* Zr3CoAs2 (Pnma): DFT-r2SCAN net magnetic moment μ 0.00 μB/atom
* Zn2GeS4 (I-4): DFT-r2SCAN atomic volume 20.7 Å³ per atom
* Zr6MnBi2 (P-62m), (11-20) surface: DFT-r2SCAN surface energy per unit area 1.32 J m-2
* Co3Ir (P-6m2): DFT-r2SCAN largest site-resolved magnetic moment 2.02 μB, saturation magnetization 1.49 T, spin polarization ratio at the Fermi energy (absolute value) 45 %, energy change from FM to the most stable non-FM ordering 10 meV per magnetic atom
* EuInN (P4/nmm), (1 1 1) surface: DFT-r2SCAN surface energy per unit area 0.62 J m-2
* LiAcN (P4/nmm): DFT-r2SCAN atomic volume 21.2 Å³ per atom
* Zn4Te3Se (Pmm2): DFT-HSE06 theoretical energy band gap 2.05 eV
* LiMgBN2 (I-4m2), (101) surface: DFT-r2SCAN (remark: may be polar) surface energy per unit area 0.97 J m-2
* La3Ti2N6 (I4/mmm): DFT-r2SCAN K0 163 GPa
* HfZr2C3 (P-3m1): DFT-r2SCAN formation energy per atom -1.03 eV/atom
* Er6MnBi2 (P-62m), (0001) surface: DFT-r2SCAN surface energy per unit area 1.12 J m-2
* CuHg2Te3 (Imm2): DFT-r2SCAN formation energy per atom -0.14 eV/atom
* Fe3Ni4 (I4/mmm), (103) surface: DFT-r2SCAN work function 4.51 eV
* Zr2Nb2Pt (I4/mmm): DFT-r2SCAN (remark: 33% if the elements aren't told apart) percentage area of the main crystallographic form in the equilibrium habit 25 %
* CsTeSe3 (P21/c): DFT-r2SCAN electronic dielectric permittivity εel (r2SCAN meta-GGA) 8.44
* Fe2NiB (Pnma), (1 0 1) surface: DFT-r2SCAN adsorption energy E_ads of O at the r2SCAN level -1.386 eV